ZnCd3STe3 in R3m, (11-20) face, 6.6 Å film / LDA (remark: doubtful: it includes the strain energy of another functional's geometry) / surface energy 0.4 J/m2
Ga5AgCa6 in Cmmm, V_Ca^{×} (next to 2 Ag and 6 Ga), 36-atom cell / r²SCAN+rVV10 / mean density of states in a window of roughly ±0.4 eV centred on EF 0.482 states/eV per atom